Computed values

compound, space group, case, method, remark, result
β-Ga2O3, C2/m, "interstitial N, net spin 1 μB at charge +4 and 0 μB at charge +3", DD-r2SCAN, the same atoms are lower as another defect; the host also self-traps holes; such values missed their lab check, vertical photoionization energy (hole release from charge +4) 3.33 eV
4H-silicon carbide, -, "Fe(i), net spin 1 μB at charge -1 and 0 μB at charge -2", HSE06, such energies were too low in their lab check, vertical photoionization energy (electron release from charge -2) 0.54 eV; vertical emission energy if radiative (hole capture at charge -2) 2.61 eV